Simulation summary

r2SCAN+rVV10 gives SbO₂F (#36) a net magnetization of 0.00 Bohr magnetons per atom.

r2SCAN+U predicts that Pd₁₂Mn₆Na₅O₃₆ (#10) (remark: the magnetic order is undecided) has a net magnetization of 0.39 Bohr magnetons per atom.

rev-vdW-DF2 predicts that AgKSe (#129) has a net magnetization of 0.00 Bohr magnetons per atom.

r2SCAN meta-GGA gives Ga₂Ir₂Nb₂Li (#115) a net magnetization of 0.00 Bohr magnetons per atom.

r2SCAN meta-GGA gives FeTi2O5 (Cmcm) a net magnetization of 0.00 Bohr magnetons per atom.

r2SCAN meta-GGA predicts that Ru₈WMg (#38) has a net magnetization of 0.00 Bohr magnetons per atom.

r2SCAN meta-GGA predicts that Mg₃Ba₂Li (#194) has a net magnetization of 0.00 Bohr magnetons per atom.

DFT (PBE) predicts that Ta₄CeB₅ (#63) has a net magnetization of 0.00 Bohr magnetons per atom.